Simulation summary

We ran r2SCAN on HSE06 geometries on the complex formed by vanadium on the Si site and Ga on the Si site in 4H-silicon carbide [P6_3mc, #186] (4H polytype, charge -1, spin 1/2, on the hexagonal site of Si and the quasi-cubic site of Si, about Cs symmetry, nucleus: Si with 4 C at 1.86 to 1.89 Å, 3.1 Å from the atom with the most spin, mean of 4 alike) (remark: the isotropic part lacks core polarization) and found that its A_iso(²⁹Si) is -32.8 MHz and its anisotropic HF interaction constant b for ²⁹Si (defined by A∥ = a + 2b) is -1.63 MHz.
We ran r2SCAN meta-GGA on polar orthorhombic (Pca21) Hf0.5Zr0.5O2 with Sr on 3.12% of the cation sites, compensating vacancies on 1.56% of the O sites and uncompensated vacancies on 1.56% of the O sites (stress-free, one quasi-random Zr16Hf15SrO62 cell) (remark: not checked against measurements) and found that its cell length a is 5.259 Å, its b is 5.064 Å and its unit-cell dimension along the c axis is 5.104 Å.
We ran HSE06 hybrid DFT on Ru on the Al site in AlN (aluminum nitride) (charge -1, spin 1, about C3v symmetry, nucleus: Al with 4 N at 1.88 to 1.90 Å, 5.41 Å from the atom with the most spin, mean of 3 alike) (remark: the ground state is unsure; the isotropic part lacks core polarization) and found that its ²⁷Al isotropic hyperfine coupling constant is 0.94 MHz and its ²⁷Al dipolar hyperfine coupling b (A∥ = a_iso + 2b) is 0.15 MHz.
When Cl on O's site in amorphous Ga-Zn oxide (Ga:Zn = 1:5) is calculated with HSE06 (relaxed in HSE06) (remark: a learned potential made the glass; not checked against measurements), the standard deviation over sites of the Fermi level, counted upwards from the conduction band minimum, at which the ion takes two electrons and parts into a neutral O vacancy and a distant ion (charge +1) is 0.33 eV.
We ran PW6B95-D3(BJ)//ωB97X-D3(BJ) on the gas-phase protolysis Hf(N(CH3)2)3Cp + HI → Hf(N(CH3)2)3I + CpH (remark: the same calculation in ωB97M-V missed its lab check on transition metals' reaction enthalpies) and found that its ΔH_rxn at 298 K is -25.6 kJ/mol.
When the recoil ejection of H from the surface of non-crystalline SiO2 with 2.1 O–Si(CH3)3 and 2.1 OH per nm² (individual trajectory of hydrogen recoiling perpendicularly outward from 3.80 Å below the slab's highest atom, initial kinetic energy 8.55 eV, 1 H–O bond to the surface, 0 K, 1.45 nm² cell) is calculated with r2SCAN molecular dynamics (remark: a learned potential made the glass), the height of the H atom above its initial position at 1.36 fs is 0.54 Å, the height of the H atom above its initial position at 2.89 fs is 1.06 Å, the height of the H atom above its initial position at 4.75 fs is 1.57 Å, the height of the H atom above its initial position at 6.94 fs is 2.05 Å, the height of the H atom above its initial position at 9.31 fs is 2.52 Å and the height of the H atom above its initial position at 12.18 fs is 3.04 Å.
When a V_O + NH complex near the a-HfO2/a-SiO2 interface (z = 0.3 Å into amorphous HfO2, with z = 0 at interface 1) is calculated with r2SCAN meta-GGA (remark: one site in one model; a lower structure may be missing; not checked against measurements), the ΔE of passivation exchanging atoms with molecular N2 and H2 (negative means exothermic), EF = midgap of amorphous HfO2 is -2.48 eV and the ΔE_rxn for passivation from NH3 releasing H2 (exothermic negative), at mid-gap EF of amorphous HfO2 is -1.49 eV.
When La on Zr's site next to W on Hf's site in HfZrO4 [Pc] (polar orthorhombic phase, Hf and Zr in alternate (001) planes, charge -2, spin 3/2, about C1 symmetry, nucleus: O with 2 Zr at 2.01 to 2.14 Å and 1 W at 2.06 Å, 2.06 Å from the atom with the most spin) is calculated with HSE06 hybrid DFT, the ¹⁷O A_iso is -3.91 MHz, the anisotropic ¹⁷O hyperfine coupling constant b (A∥ = a + 2b) is 2.10 MHz, the Voronoi atomic spin population ρ is 0.110 electrons, the l = 0 projected spin population in the atom's PAW sphere is 0.001 electrons and the spin-up minus spin-down p occupation in the atom's PAW sphere is 0.025 electrons.
When a free-standing 1.91 nm thick (100) film of OsSi [Pm-3m] (13 atomic layers, both faces Si-terminated) is calculated with PBEsol on rescaled r2SCAN geometries (remark: this method missed its lab check on elements' work functions), the workfunction ϕ is 5.26 eV.
We ran RPBE on r2SCAN geometries on lanthanum in place of an tantalum atom in amorphous TaN (site average) (remark: not checked against measurements; a learned potential made the glass; some hops don't start from their lowest state; some hops differ from the host atom's; only 2 sites gave a value; sites were chosen for an easy hop of the host's atom) and found that its impurity–vacancy binding energy with a neighboring V_Ta (positive values mean attraction) is 1.59 eV.
When the reaction SiHCl3* → SiHCl2* + Cl* on Si-terminated tetragonal WSi2(112) precovered with 12.9 O per nm² (1.24 nm² cell) is calculated with harmonic transition-state theory on optB88-vdW//rev-vdW-DF2 (remark: the same calculation in rev-vdW-DF2 missed its lab check on clean surfaces' barriers; the surface itself rearranges; may include a further rebuilding of the surface; the barrier may be too low, as DFT didn't follow the whole path), the log10 k_fwd (s⁻¹) at 200 °C is -1.3, the log10 k_fwd (s⁻¹) at 300 °C is 1.1, the log10 k_fwd (s⁻¹) at 400 °C is 2.8, the 300 °C reverse rate constant per site at unit coverages, log10(k/s⁻¹) is -3.3 and the common logarithm of the reaction probability per surface collision from the gas phase at 300 °C, layer blocking not included is -9.7.
We ran r2SCAN+rVV10//rev-vdW-DF2 on Al(iPr-amd)(C2H5)2* → Al(C2H5)2* + iPr-amd* on NiAl(100) (Al-terminated) (iPr-amd: N,N'-diisopropylacetamidinate) (remark: this method puts whole depositions too far uphill; a bond is so stretched that an adsorbate may be little more than its pieces) and found that its ΔE of reaction with adsorbates at infinite separation is -0.64 eV.
When a Zn atom (bonded to 4 O; 2.52 Å from the defect) at interstitial H (charge +1; as a hydroxyl; nearest metals Ga at 2.3 Å, Zn at 2.5 Å, In at 2.6 Å, Ga at 3.0 Å and In at 3.2 Å) in a-InGaZnO (In:Ga:Zn = 2:3:1) is calculated with r2SCAN meta-GGA (remark: such values missed their lab check; a learned potential made the glass), the ⁶⁷Zn quadrupole coupling constant (C_Q) is 16.8 MHz and the EFG tensor asymmetry is 0.88.
We ran HSE06 on r2SCAN geometries on an O atom (bonded to 3 In and 1 Ga; 2.87 Å from the defect) at two interstitial H from a split H2 (charge 0; as one H on metal and a hydroxyl; the metals nearest to either H are In at 1.7 Å, Ga at 2.5 Å, In at 2.7 Å, In at 2.8 Å and In at 3.0 Å) in amorphous In-Ga oxide (In:Ga = 2:1) (remark: such values missed their lab check; a learned potential made the glass) and found that its nuclear quadrupole coupling constant C_Q of ¹⁷O is 2.22 MHz.
When an O atom (neighbours Zn at 1.95 Å (which has 4 O), Ga at 2.02 Å (4 O), Zn at 2.05 Å (4 O), Zn at 2.12 Å (4 O); 3.97 Å from the defect) at an O vacancy (charge +2; the missing O was bonded to 3 Ga; nearest metals Ga at 2.5 Å, Ga at 3.3 Å, Zn at 3.3 Å, Zn at 3.4 Å and Ga at 3.5 Å) in a-GaZnO (Ga:Zn = 2:1) (broadening of 1 eV, energy axis shifted so the ZnO peak matches experiment) is calculated with r2SCAN with a full core hole (remark: not checked against measurements; a learned potential made the glass; includes a lasting rearrangement of the glass), the X-ray absorption cross-section σ at O K-edge peak 1 of 2 is 1.56 Mb and the O K-edge XANES peak height (absolute cross section, 2nd of 2 peaks) is 0.55 Mb.
When an O atom (bonded to 2 In and 2 Zn; 3.21 Å from the defect) at interstitial H (charge -1; as a hydroxyl; nearest metals Zn at 2.3 Å, Zn at 2.4 Å, In at 2.5 Å, Zn at 2.7 Å and Ga at 2.8 Å) in a-InGaZnO (In:Ga:Zn = 5:1:3) is calculated with r2SCAN meta-GGA (remark: such values missed their lab check; a learned potential made the glass; the structure isn't a minimum in HSE06; it may ionize in a larger cell; metals trap two of the electrons, and in HSE06 such forms are almost never as stable as charge +1; includes a lasting rearrangement of the glass), the nuclear quadrupole coupling constant C_Q of ¹⁷O is -1.05 MHz and the EFG tensor asymmetry is 0.71.
We ran r2SCAN+rVV10 on the etch step CF3I(g) → CF3 (on 1 O) + I (on 1 Ge) (CF3I breaking its C-I bond) on bare rutile GeO2(110) (1.07 nm² cell) (remark: sensitive to the slab's thickness) and found that its ZPE correction to the activation energy from the adsorbed state is -0.01 eV, its ZPE correction to the transition-state energy relative to the separated reactants is 0.00 eV, its ZPE correction to the reactant adsorption energy is 0.02 eV and its ZPE(product) − ZPE(separated reactants) is 0.05 eV.
We ran ωB97X-D3(BJ) on an intermediate of the gas-phase reaction Hf(CH3O)3Cp + Si(OH)3(Si(OH)3) → Hf(Si(OH)3)(CH3O)2Cp + Si(OH)3(OCH3) (singlet, whose only reacting bonds are the old Hf-O and the new Si-O; second reactant: a molecular model of an oxygen vacancy, which is an Si-Si bond; surface modeled: silica) and found that its entropy minus the summed entropies of the isolated reactants, all at 1 bar and 298 K is -256.1 J/(mol K), its Hf···O separation in the shorter of the additional bonds joining the reactants is 2.26 Å, its Mayer bond order of the shorter additional Hf-O bond between the two reactants is 0.48, its Hf–O bond length for the longer additional bond between the two reactants is 2.35 Å, its Mayer BO (Hf-O, longer additional reactant–reactant bond) is 0.37 and its Hirshfeld charge of the first reactant fragment is 0.12 e.
We ran r2SCAN on r2SCAN+rVV10 geometries on a surface O atom (bonded to 4 La; 0.7 Å below the adsorbate-free surface's top heavy atom) beside intact adsorbed acetylacetone (enol) on unfunctionalized (0001) face of hexagonal La2O3 (adsorbed at a surface density of 0.83 × 10¹⁴ per cm²) (remark: at best metastable, as a reacted form is lower; a little less sure, as it converged slowly) and found that its Bader charge on core-ionised O, counting the hole's positive charge is -0.84 e.
When a hydroxyl's O at an O vacancy holding two H (charge +2) in a-InGaZnO (In:Ga:Zn = 3:2:1) is calculated with HSE06 on r2SCAN geometries (remark: such values missed their lab check; a learned potential made the glass), the 8-site mean of the magnitude of C_Q = eQV_zz/h for O-17 is 5.52 MHz, the smallest absolute ¹⁷O quadrupole coupling constant C_Q among 8 sites is 3.42 MHz, the maximum magnitude of the ¹⁷O quadrupolar coupling constant C_Q over 8 sites is 7.60 MHz, the 1σ scatter of absolute ¹⁷O C_Q values over 8 sites is 1.36 MHz, the average absolute ¹⁷O quadrupole coupling constant C_Q for the 3 sites where O is bonded to 2 In and 1 Ga is 4.98 MHz and the average absolute ¹⁷O quadrupole coupling constant C_Q for the 4 sites where O is bonded to 1 In and 1 Ga is 6.45 MHz.
When interstitial hydrogen near the interface between SiO2 and Ge(001) (4.2 Å into Ge, measured from interface 2, 2 Ge bonds (q = +1), 1 Ge bonds (q = -1)) is calculated with r2SCAN meta-GGA (remark: one site in one model; its depth differs with its charge; the same calculation in HSE06 missed its lab check), the effective correlation energy U_eff at charge state 0 is 0.01 eV.
We ran r2SCAN on r2SCAN+rVV10 geometries on the reaction Si-H + HCl → Si-Cl + H2 of one molecule with one Si-H bond in hydrogenated amorphous silicon (a-Si:H) containing 10% hydrogen (H12Si108 supercell) (average of 3 typical bonds) (remark: barely checked against measurements; a learned potential made the glass; some cells of the glass have a lower form; probably about 0.2 eV too low, to judge by coupled cluster on molecules) and found that its ΔE‡ (relative to the separated gas molecule and glass) is 1.59 eV.
We ran r2SCAN meta-GGA on an O atom (bonded to 2 Ga and 1 Zn; 3.05 Å from the defect) at an O vacancy (charge +2; the missing O was bonded to 2 Ga and 1 Zn; nearest metals Ga at 2.1 Å, Ga at 2.4 Å, Ga at 2.8 Å, Ga at 3.0 Å and Zn at 3.2 Å) in a-InGaZnO (In:Ga:Zn = 1:4:1) (remark: not checked against measurements; a learned potential made the glass; without the cell's charged background, about 0.2 eV higher per unit of positive charge; with the core hole its sign may differ) and found that its initial-state chemical shift of the O 1s binding energy from its mean in the defect-free film is 0.17 eV and its initial-state ΔBE(O 1s) vs. the same atom without the defect is 0.09 eV.
We ran r2SCAN+rVV10 on a surface Ru atom (bonded to 6 Al and 4 Ru, and to 2 C of the adsorbate; 0.2 Å above the adsorbate-free surface's top heavy atom; one of 2 alike) beside intact adsorbed phenol on bare RuAl(110) (coverage 1.00 per nm²) and found that its shortest Ru–Al bond length is 2.55 Å, its longest Ru–Al bond length is 2.69 Å, its shortest Ru–Ru bond length is 2.96 Å, its longest Ru–Ru bond is 3.10 Å, its d_min(Ru_surf–C_ads) is 2.18 Å and its longest Ru–C bond length to the adsorbate is 2.29 Å.
When a Zn atom (bonded to 5 O; 3.55 Å from the defect) at interstitial H (charge -1; as a hydroxyl; nearest metals Zn at 2.4 Å, Zn at 2.4 Å, In at 2.6 Å, Zn at 2.7 Å and In at 2.9 Å) in a-InZnO (In:Zn = 1:5) is calculated with r2SCAN meta-GGA (remark: such values missed their lab check; a learned potential made the glass; it may ionize in a larger cell; metals trap two of the electrons, and in HSE06 such forms are almost never as stable as charge +1), the ⁶⁷Zn quadrupole coupling constant (C_Q) is -16.1 MHz and the EFG tensor asymmetry is 0.37.
When the band of the antisymmetric N-H stretch of NH2 bonded to Si (the lower in wavenumber of 2 such; one mode per cell) at the reacting site after the step N-H* + MoO2Cl2 → N-MoO2Cl* + HCl on Si(100)-(2×1) with coadsorbed NH2 and H (one pair per dimer, all NH2 along one edge of the dimer row) (1.2 nm² supercell) is calculated with rev-vdW-DF2 (remark: not checked against measurements; the product may have lower forms), the infrared intensity per cell for polarization perpendicular to the surface is 2.0 km/mol.
We ran r2SCAN meta-GGA on Zn2SnO4 (P4122) with Ta on 6.25% of the Zn sites (1.5×10²¹ cm⁻³) (periodic array of neutral dopants, site beside 6 O, at the undoped r2SCAN lattice, site symmetry 1, no spin-orbit coupling) (remark: not checked against measurements; its carriers are neither clearly free nor bound) and found that its calculated mean energy of the lowest majority-spin impurity band in the gap above the valence band edge is 0.15 eV, its calculated minimum energy of the lowest spin-majority impurity band in the band gap, measured from the valence band maximum is 0.10 eV, its calculated top of the lowest majority-spin impurity band in the gap above the valence band edge is 0.20 eV, its lowest in-gap impurity-band filling (majority spin) is 100 %, its Ta site-projected fraction of the lowest majority-channel impurity band in the gap is 1 % and its percentage of the lowest majority-spin in-gap impurity band on the neighbors of Ta is 7 %.
When Ir(CH2CHCH2)(CO)3* dissociation to Ir(CH2CCH2)(CO)3* + H* on H/Ir(211) with an initial coverage of 5.5 H atoms/nm² (1.82 nm² surface supercell) is calculated with optB88-vdW//rev-vdW-DF2 (remark: the same calculation in rev-vdW-DF2 missed its lab check on clean surfaces' barriers), the saddle-point energy with respect to the gaseous reactant is -2.66 eV and the ETS(covered) − ETS(clean), both relative to the gas phase is 1.12 eV.
We ran ωB97M-V/SMD//B3LYP-D4 on the scission of the Si-N bond of Si(NH2)3-NH2 (a Si3N4 model cluster) by OH⁻ in aqueous solution (microsolvated by 6 extra waters, 1 mol/L etchant, associative route) (remark: this method missed its lab check; ωB97M-V's Si-N barriers are far below those from measured etch rates) and found that its maximum Gibbs energy rise from the reactants or any minimum to a later transition state at 25 °C is 54.3 kJ/mol, its lg(k/s⁻¹) per bond from Eyring theory at 25 °C and c(etchant) = 1 mol/L is 3.3 and its log10 of the dilute-limit bimolecular TST rate constant per bond in M⁻¹ s⁻¹ at 25 °C is 3.3.
We ran HSE06 hybrid DFT on ZrO2 in the tetragonal P42/nmc phase with 3.12% lanthanum and 3.12% vanadium substitution on the cation sublattice (zero stress, one Zr30LaVO64 special quasirandom structure (SQS)) (remark: not checked against measurements) and found that its calculated energy gap (counting any defect levels) is 4.4 eV.
We ran TASK on an O vacancy with added NH near the interface of amorphous HfO2 on amorphous In2O3 (1.0 Å into the amorphous HfO2 from interface 1) (remark: one site in one model; the passivant doesn't stay bonded at the defect; the defect moves or rebonds away from this site; a nearby site is lower; a lower state of another sort isn't counted; includes a wider rearrangement of the stack; its depth differs with its charge; the same calculation in HSE06 missed its lab check) and found that its ε(+6/+5) − E_VBM, a-In2O3 is 0.13 eV and its ε(+5/0) − E_VBM, a-In2O3 is 0.95 eV.
When the aqueous cleavage of the Si-N bond of Si(NH2)(OH)2-N(SiH3)2 (a cluster model of silicon nitride) by HO2⁻ (keeping its O-O bond) (3 further explicit waters, etchant at 1 mol/L, associative path) is calculated with r2SCAN-D4/SMD//B3LYP-D4 (remark: this method missed its lab check), the G_rel of the reactant complex (RC) at 25 °C, with the infinitely separated reactants set to zero is -18.4 kJ/mol, the G(TS1) − G(separated reactants) for Si–O formation at 25 °C is 35.1 kJ/mol, the Gibbs energy change from the separated reactants to the first intermediate (adduct) at 25 °C is 16.1 kJ/mol, the relative Gibbs energy of TS2 (hydrogen transfer, 25 °C, separated reactants as zero) is 20.2 kJ/mol, the Gibbs free energy change from the separated reactants to the second intermediate, an adduct, at 25 °C is 1.7 kJ/mol and the ΔG(isolated reactants → TS3) at 25 °C with the Si-O bond forming in TS3 is 33.0 kJ/mol.